{"compound": "CH3OH* → CH3O* + H* on Mo(110) already carrying 10.7 × 10¹⁴ F adatoms/cm²", "system": "simulation cell of 1.12 nm² in the surface plane", "method": "optB88-vdW//rev-vdW-DF2", "remark": "not checked against measurements; the layer rearranges into a lower form than its reference; the layer has a lower arrangement that the search missed", "energy of reaction with all species adsorbed separately [eV]": -1.23}
{"compound": "reaction Ru(EtCp)(dmpd)* → Ru(EtCp)* + dmpd* on Ru(10-15)", "system": "dmpd: 2,4-dimethylpentadienyl", "method": "rev-vdW-DF2", "remark": "this method puts whole depositions too far uphill", "energy of reaction with all species adsorbed separately [eV]": -2.50}
{"compound": "α-cristobalite SiO2(101) with a single-silanol surface concentration of 4.9 × 10¹⁴ cm⁻²", "system": "reaction O-SiH2I* + H → O-SiH2* + HI (ligand's removal by a hydrogen atom; following O-H* + SiH2I2 → O-SiH2I* + HI; the grafted Si is bonded to one O of the surface), periodic cell with a 1.63 nm² cross section", "method": "rev-vdW-DF2//r²SCAN+rVV10", "remark": "not checked against measurements", "E(separated products) − E(separated reactants) [eV]": 0.21}